DFT results

formula, space group, system, method, remark, result
MoAlSiN, P63mc, -, DFT (r2SCAN), -, E_form 0.0 eV/atom
LiH4WNS4, I-4, -, PET-MAD-S 1.6+D3(BJ) (machine-learned potential), without LO-TO splitting, top zone-centre optical mode 3322 1/cm
AlTa4C2As, P-6m2, -, DFT-LDA, -, V/N 14 Å3/atom
TiCrSi3C5, P3m1, -0.5% biaxial strain in the (0001) plane, DFT (PBEsol), -, V/N 11 Å3/atom